{"compound": "Au3In2", "space_group": "P-3m1", "method": "r2SCAN+rVV10", "density [g/cm³]": 13.10, "energy above competing phases [meV/atom]": 17, "cohesive energy [eV/atom]": 3.55, "states at Fermi level [per eV per atom]": 0.25}